According to PBEsol+DMFT, Ba2CuPd5O8 [P-4m2, No. 115] has a largest lasting moment of a d shell in the paramagnet of 0.139 μB, a largest instantaneous moment of a d shell of 0.979 μB and a mass enhancement of the quasiparticles of 1.267.

At the r²SCAN level, the (10-10) surface plane of Zr3Pt2PdZn3 [P-62m, No. 189] (t_film = 18.6 Å) shows a work function of 4.0 eV.

According to HSE, Pd3Rh4PtAg4 [Cm, No. 8] has a density of states within about 0.4 eV of the Fermi level of 0.766 states/eV per atom and an energy of mixing from RhPtAg and PdRhAg in the P2/m structure of -5.661 meV/atom.

At the HSE level, the (11-20) surface plane of AgIn3 [P-6m2, No. 187] (t_film = 9.7 Å) (remark: doubtful) shows a density of states within about 0.2 eV of the Fermi level of 0.270 states/eV per atom.

According to GGA-PBEsol, the V_F^0 defect in NaSrGaF6 [P312, No. 149] (27-atom supercell) has a net spin moment of the cell of 1 μB and a largest spin moment on one atom of 0.146 μB.

According to AM05, the Hf_V defect in B2 VRu [Pm-3m, No. 221] (site fraction 1/16) has a density of states within about 0.4 eV of the Fermi level of 1.538 states/eV per atom.

According to PET-OMat-S (machine-learned potential), Y4P3Bi [Pm-3m, No. 221] has a Poisson's ratio (Hill average) of 0.229, a longitudinal speed of sound in a polycrystal of 4.952 km/s, a transverse speed of sound in a polycrystal of 2.935 km/s and an elastic Debye temperature of 330.4 K.

According to SOGGA, the (10-10) surface plane of Fe3In [P63/mmc, No. 194] (t_film = 9.3 Å) (remark: doubtful: it includes the strain energy of another functional's geometry) has a surface energy of 1.7 J/m².

At the HSE level, Fr2KFeF6 [Fm-3m, No. 225] shows a theoretical widest gap near the Fermi level of 5.197 eV, a theoretical gap between filled and empty levels of 5.197 eV and a largest spin moment on one atom of 4.346 μB.

According to r²SCAN, the Mo_Si defect (12-fold site) in C49 TiSi2 [Cmcm, No. 63] (x_Mo = 12.5%) has a density of states within about 0.4 eV of the Fermi level of 0.434 states/eV per atom.

According to HSE, the (110) surface plane of Heusler GdAu2In (t_film = 7.3 Å) has a work function of 3.7 eV.

According to PBE0, GeSb2Te4 [R3m, No. 160] (remark: doubtful) has a theoretical widest gap near the Fermi level of 1.178 eV and a theoretical gap between filled and empty levels of 1.178 eV.

According to GGA-PBEsol, the V_Au^0 defect (12-fold site) in Au3Al2 [R-3m, No. 166] (Au-rich limit, 35-atom supercell) has a defect formation energy of 0.9 eV.

According to r²SCAN, the (010) surface of Ru3Co2Ni2 [Cm] (6.4 Å film) (remark: doubtful: it includes the strain energy of another functional's geometry) has a surface energy of 2.6 J/m².

According to r²SCAN, the (10-10) surface of ScCoGe [P-62m] (5.5 Å film) (remark: doubtful: the cells may be in different spin or electronic states, so their differences needn't come from the stated change) has a work function of 3.6 eV.

According to HISS, the (11-20) surface of BaMnPtO6 [P312] (10.2 Å film) has an electron affinity of 5.5 eV.